At the DFT-PBEsol level, Al<sub>5</sub>Co<sub>2</sub>CuMnPt (Pm) shows a magnetic moment of 0.17 μB/atom. At the PBE+U level, AgFe2Al3O8 (R3m) shows a largest spin moment on one atom of 4.240 μB.